DFT results

We ran HSE06 hybrid DFT on Ac1 Cs4 O12 Pa3 (Im-3m, cubic) and found that its computed bandgap energy is 0.00 eV.

We ran r2SCAN meta-GGA on Au4 Ca2 Pd3 (Fmmm, orthorhombic) and found that its Im ε_inter at ħω = 3 eV is 7.6 and its Im ε_inter at ħω = 5 eV is 5.5.

When In3 K4 O8 Ru1 (R-3m, rhombohedral) is calculated with r2SCAN shifted to the HSE06 gap, the computed energy difference ΔE (absorption onset minus band gap) is 0.14 eV, the threshold energy for direct absorption of 10 per micrometer is 4.59 eV, the coefficient of direct absorption for 589 nm light is 0.00 per μm and the ideal solar cell efficiency for a 0.5 μm thick absorber with direct absorption only is 7.4 %.

When Ag3 Cs1 K2 P2 (R-3m, rhombohedral) is calculated with HSE06 hybrid DFT, the computed smallest valence-to-conduction band separation at the same k-point is 1.61 eV and the computed band-gap energy (incl. SOC) is 1.58 eV.

When Ir1 Rh3 Sr2 (R-3m, rhombohedral) is calculated with r2SCAN meta-GGA, the logarithmic volume derivative of the magnetic moment is 3.34 and the K is 127 GPa.

We ran r2SCAN meta-GGA on Pd4CuZn3 (I4/mmm) and found that its C_abs/V of a small sphere in water (400–700 nm) is 23 μm²/μm³ and its C_abs/V of a small sphere in water (700–1350 nm) is 5.5 μm²/μm³.

When LiZrPtTl (F-43m) is calculated with r2SCAN meta-GGA, the E_above_hull is 78 meV per atom, the atomization energy per atom is 4.41 eV atom⁻¹, the crystallographic density D_x is 11.75 g/cm³ and the SOC-corrected formation energy is -0.666 eV atom⁻¹.

We ran r2SCAN meta-GGA on Ir1 P1 W1 (Pnma, orthorhombic) and found that its W 5d orbital occupancy per atom is 5.2, its tungsten 5d band centre (filled states only, Fermi level at zero) is -3.30 eV, its Ir 5d orbital occupancy per atom is 7.8, its iridium 5d band centre (filled states only, Fermi level at zero) is -4.56 eV, its P 3p orbital occupancy per atom is 3.4 and its phosphorus 3p band centre (filled states only, Fermi level at zero) is -6.65 eV.

When Nb1 Se3 Ta1 (P21/m, monoclinic) is calculated with r2SCAN meta-GGA (remark: metallic, and in good metals electrons carry most of the heat), the Pugh's ductility index (B/G) is 1.51, the longitudinal elastic wave velocity (v_l) is 3.95 km s⁻¹, the speed of sound (transverse waves) is 2.34 km s⁻¹, the average sound velocity is 2.60 km s⁻¹, the Debye temperature is 282 K and the minimum lattice thermal conductivity is 0.64 W/m·K.

We ran r2SCAN+rVV10 on Ni1 Se1 Te1 (P3m1, trigonal) and found that its N(E_F) with SOC is 0.42 per eV per atom.

When Ca1 Ir1 Si2 Tc1 (I-4m2, tetragonal) is calculated with r2SCAN meta-GGA, the reflectivity (450 nm) is 43 %, the reflectivity (550 nm) is 48 %, the reflectivity (633 nm) is 49 % and the reflectivity (650 nm) is 50 %.

We ran HSE06 hybrid DFT on Fe1 Ga2 O6 Sn1 (P1, triclinic) and found that its computed bandgap energy is 1.15 eV.

We ran r2SCAN meta-GGA on Hf3TiN2 (Amm2) and found that its Im ε_inter at ħω = 0.5 eV is 25, its Im ε_inter at ħω = 0.75 eV is 25, its Im ε_inter at ħω = 1 eV is 24, its Im ε_inter at ħω = 1.25 eV is 22, its Im ε_inter at ħω = 1.5 eV is 17 and its Im ε_inter at ħω = 2 eV is 14.

We ran r2SCAN meta-GGA on Al2 Cr1 Ni1 Rh2 Ti2 (P-4m2, tetragonal) and found that its C_abs/V of a small sphere in water (400–700 nm) is 11 μm²/μm³ and its C_abs/V of a small sphere in water (700–1350 nm) is 4.2 μm²/μm³.

When C5H6Br2N2O2 (Pnma, orthorhombic) is calculated with r2SCAN+rVV10 shifted to the HSE06 gap, the refractive index at 589 nm for light polarized along a is 1.89, the n (E ∥ b, λ = 589 nm) is 1.56 and the refractive index for 589 nm light polarised parallel to the c-axis is 1.84.

We ran r2SCAN+rVV10 on Bi1 Sr1 (P63/mmc, hexagonal) and found that its Im ε_inter at ħω = 3 eV is 4.8 and its Im ε_inter at ħω = 5 eV is 6.8.

When La5 Te6 Y1 (C2/m, monoclinic) is calculated with r2SCAN+rVV10, the average volume per atom is 32.9 A^3/atom.

When Ba1 Cu2 Sb2 (I4/mmm, tetragonal) is calculated with r2SCAN meta-GGA, the Im ε_inter at ħω = 0.5 eV is 28, the Im ε_inter at ħω = 0.75 eV is 12, the Im ε_inter at ħω = 1 eV is 8.4, the Im ε_inter at ħω = 1.25 eV is 9.8, the Im ε_inter at ħω = 1.5 eV is 12 and the Im ε_inter at ħω = 2 eV is 18.

We ran r2SCAN+rVV10 shifted to the HSE06 gap on Li2CaPuCl8 (P-1) and found that its refractive index n (λ → ∞) is 1.75, its high-frequency relative permittivity is 3.05, its n(589 nm) is 1.79, its optical birefringence (λ → ∞) is 0.083, its Δn(589 nm) is 0.102 and its threshold energy for direct absorption of 1 per micrometer is 3.10 eV.

We ran r2SCAN meta-GGA on Fe2 Ge2 Mn2 Ta1 V1 (P-4m2, tetragonal) and found that its mean interband ε″ (800–2500 nm) is 36.

When ScAg2Al (P63/mmc) is calculated with r2SCAN meta-GGA, the avg. Bader charge (Sc) is 1.61 e, the avg. Bader charge (Ag) is -1.31 e and the avg. Bader charge (Al) is 1.00 e.

We ran r2SCAN meta-GGA on Al1 La1 Ni1 Zn2 (Imm2, orthorhombic) and found that its avg. Bader charge (La) is 1.48 e, its avg. Bader charge (Ni) is -1.36 e, its avg. Bader charge (Zn) is -0.52 e and its avg. Bader charge (Al) is 0.91 e.

When Cd1 O5 Se2 (C2/c, monoclinic) is calculated with r2SCAN meta-GGA, the rigidity modulus is 15.6 GPa, the Young's modulus is 41.2 GPa, the Poisson ratio is 0.32, the crystallographic density D_x is 4.79 g/cm³, the K is 31.7 GPa and the A^U is 4.5.

We ran r2SCAN meta-GGA on B2 Ba2 Ca1 Pt7 (R-3m, rhombohedral) and found that its incompressibility is 131 GPa.

We ran r2SCAN meta-GGA on Dy1 F1 O1 (R-3m, rhombohedral) (remark: 4f levels left out) and found that its rate of change of the band gap with pressure is 11.1 meV/GPa, its computed bandgap volume deformation potential α_V is -1.70 eV, its computed V(∂E_g^dir/∂V) is -1.70 eV and its K is 154 GPa.

When Ge1 S3 Sc6 Se2 (C2/m, monoclinic) is calculated with r2SCAN meta-GGA, the wavelength of the reflectance dip is 680 nm and the reflectance R(λ_dip) is 25 %.

We ran r2SCAN+rVV10 on Cs2PbICl3 (I4mm) and found that its E_above_hull is 22 meV per atom, its atomization energy per atom is 3.24 eV atom⁻¹, its crystallographic density D_x is 4.09 g/cm³ and its SOC-corrected formation energy is -1.765 eV atom⁻¹.

We ran r2SCAN meta-GGA on Ca1 Mg2 O12 S3 (P63/m, hexagonal) and found that its electron effective mass in the ab plane is 0.76 m_0 and its effective electron mass in the c direction is 0.62 m_0.

When Cl8 Li2 Sn1 U1 (P-1, triclinic) is calculated with r2SCAN+U, the Cl 3p orbital occupancy per atom is 5.4 and the centre of gravity of the occupied Cl 3p states with respect to the top of the valence band is -2.53 eV.

When C10H10N2O (P-1, triclinic) is calculated with r2SCAN+rVV10, the m_e* at 4° from a is 2.1 m_0, the m_e* at 17° from [111] is 13 m_0 and the m_e* at 9° from [01−1] is 22 m_0.

When Ag1 Cu2 S4 Ta1 (I-42m, tetragonal) is calculated with r2SCAN meta-GGA, the DOS effective mass m_d* of the conduction band is 0.59 m_0, the effective conduction band density of states (300 K) is 1.1e+19 per cm³, the energy separation to the next conduction band is 0.53 eV, the effective mass (holes) is 0.83 m_0, the density of states effective mass of holes is 1.3 m_0 and the N_V (300 K) is 3.7e+19 per cm³.

When FeRhF6 (R-3) is calculated with r2SCAN+U shifted to the HSE06 gap, the threshold energy for direct absorption of 1 per micrometer is 3.17 eV, the computed energy difference ΔE (absorption onset minus band gap) is 0.10 eV, the threshold energy for direct absorption of 10 per micrometer is 3.43 eV, the coefficient of direct absorption for 589 nm light is 0.00 per μm and the ideal solar cell efficiency for a 0.5 μm thick absorber with direct absorption only is 2.9 %.